{"compound": "MgBi2", "space_group": "R-3m", "method": "r2SCAN+rVV10", "volume [Å³/atom]": 30.5}